DFT results

With RPBE at r2SCAN's lattice, we obtain for the Ge-C pair (Ge_Si–C_Si) in β-Si3N4 (charge 0, Cs symmetry, local vibrational mode: the highest of 4, mostly of atoms other than the defect's C, in a phonon gap) (remark: its lab check passed, but had no case like this) a wave number within the harmonic approximation of 815 cm-1. With PBE0-D3(BJ)//ωB97X-D3(BJ), we obtain for the gas-phase dissociative electron attachment e⁻ + CMe2 → CMe⁻ + CH3 (remark: not checked against measurements; a ground state's spin is unsure) a thermodynamic energy threshold E_thr at 0 K of 2.92 eV. Calculations on bis(ethylbenzene)molybdenum adsorbed on a full inhibitor layer of aniline (bound by aniline → C6H6N* + ½ H2; 2.0 per nm²), less one molecule per cell, on clean W(110) (at a gas pressure of 10 Pa, in a 1.48 nm² simulation cell) with transition-state theory on rev-vdW-DF2//r2SCAN+rVV10 (remark: not checked against measurements; a structure isn't fully relaxed; with estimated vibrations) yield a common logarithm of the fraction of sites occupied by the intact molecule at equilibrium at 250 °C, disregarding reactions of 0.0. With DD-RSH-CAM, we obtain for Nb replacing Ge (Nb_Ge) in zinc-blende Ge0.5Si0.5 a nearest-neighbour distance d_NN of Nb (neighbour: Si), charge +1 of 2.45 Å, a Nb off-site displacement, q = +1 of 0.88 Å, a nearest-neighbour distance d_NN of Nb (neighbour: Si), charge 0 of 2.46 Å, a Nb off-site displacement, q = 0 of 0.32 Å, a nearest-neighbour distance d_NN of Nb (neighbour: Si), charge -1 of 2.44 Å and a Nb off-site displacement, q = -1 of 0.14 Å. With RPBE//r2SCAN+rVV10, we obtain for the reaction In* + HCOOH(g) → In(HCOO)* + H* (on O) at a top In atom (originally bonded to 5 O) on (111)-oriented bixbyite In2O3 with a clean surface (cell area 1.78 nm²) (remark: not checked against measurements; a state may be metastable) a reaction energy ΔE for taking up the ligand of -1.09 eV. Calculations on the reaction Co(EtCp)2* → Co(cyclo[C(CHCH3)CHCHCHCH])(EtCp)* + H* on Al/Co-terminated CoAl(110) precovered with 1.9 CH3CH(CH2)CH3 per nm² (A = 1.6 nm²) with harmonic transition-state theory on rev-vdW-DF2 (remark: this method missed its lab check on clean surfaces' barriers; the program warned about an electronic state; any barrier to entering the layer is left out; may be too fast, as any rise to the separated fragments isn't counted) yield a log10 of the unblocked reaction probability per gas-surface encounter at 300 °C (no blocking by the layer) of 0.0. With LDA, we obtain for a stack of α-In2Se3-type Ga2Se3 (fourfold side up), α-In2Se3-type Ga2Se3 (fourfold side up) and α-In2Se3-type Ga2Se3 (fourfold side down) (bottom to top) in AcBbA BaCcB CaAbC stacking (registry given bottom first, anions in caps) (remark: not checked against measurements; rough, as the gap is nearly or fully closed) a van der Waals gap between the facing atomic planes of layers 1 and 2 from the bottom of 3.090 Å and a van der Waals gap between the facing atomic planes of layers 2 and 3 from the bottom of 3.099 Å. With ωB97M-V/SMD//B3LYP-D4, we obtain for the second transition state in the aqueous oxidation of the Si-Si bond of SiH(SiH3)2-SiH3 (a cluster model of silicon) by HO2⁻ (3 further explicit waters, etchant at 1 mol/L, multistep oxidation; at this point: Si-O forms, Si-Si breaks, O-O breaks and H transfer) a Si-Si Wiberg bond order (bond to the leaving group) of 0.63, an IAO partial charge of the central Si of -0.09 e, an IAO partial charge of the leaving silicon atom of 0.73 e and a Wiberg index of the developing Si···O bond of 0.12. With RPBE//rev-vdW-DF2, we obtain for the bond-breaking step that turns adsorbed CH3NCH into adsorbed CH3NC plus hydrogen adatom on Co/Si-terminated CoSi(100) (remark: not checked against measurements) a reaction energy at infinite separation of the adsorbed species of 0.10 eV. Calculations on a surface O atom (bonded to 2 Al, and to Ti of the adsorbate; accepting an H bond from O; level with the adsorbate-free surface's top heavy atom) beside the adsorbed product of the step O-H* + O-TiCl3* → (O)2TiCl2* + HCl (earlier: TiCl4 binds at O-H and loses Cl as HCl) on hydroxylated α-Al2O3(0001) (15.3 bridging OH/nm²) (areal coverage of 0.73 per square nanometer) with PBEsol ΔSCF on r2SCAN+rVV10 geometries (remark: its lab check passed, but had no case like this; the product may have lower forms) yield an O 1s core ionization energy (relative to the vacuum level of the surface with no adsorbate, calibrated using one experimental peak) of 534.48 eV and an O 1s BE shift from the substrate signal of 0.14 eV. With one-shot HSE06 on r2SCAN+rVV10 orbitals and geometries, we obtain for a freestanding (111)-oriented ZrO2 thin film 5 cation layers thick, cut from the ferroelectric orthorhombic Pca2_1 phase (polar axis along c, under +3% biaxial strain, clean surfaces) (remark: not checked against measurements; the k-mesh can miss a band edge) an electron affinity of the P+ face measured from the bulk E_C of 2.01 eV and an electron affinity of the P− face measured from the bulk E_C of 2.39 eV. Calculations on an O atom (neighbours Ga at 1.86 Å (which has 3 O), Ga at 1.88 Å (4 O), In at 2.25 Å (6 O); 2.88 Å from the defect) at an O vacancy (charge +1; the missing O was bonded to 1 In and 2 Ga; nearest metals Ga at 1.8 Å, Ga at 1.9 Å, In at 2.0 Å, Ga at 3.0 Å and Ga at 3.3 Å) in amorphous In-Ga oxide (In:Ga = 1:2) with HSE06 on r2SCAN geometries (remark: not checked against measurements; a learned potential made the glass; this form is never the stable one in HSE06) yield an isotropic ¹⁷O hyperfine constant a_iso of -61.0 MHz, a principal value of A(¹⁷O) with the smallest magnitude of -51.3 MHz, a ¹⁷O hyperfine tensor eigenvalue of second-largest magnitude of -51.7 MHz and a ¹⁷O HFC tensor principal value of greatest magnitude of -80.1 MHz.